Q: What does RPBE on rescaled r2SCAN geometries give for a freestanding 0.62 nm thick membrane with (111) surface orientation, made of cubic nickel disilicide (No. 225) (6 atomic layers, both faces Si-terminated and cut 0.78 Å above the next Ni layer, with 8 H atoms/nm² adsorbed in an ordered layer on the top face) (remark: not checked against measurements)?
A: The hydrogen adsorption energy ΔE_ads per adatom (referenced to ½ H₂, negative if favorable, without zero-point correction) is -0.09 eV.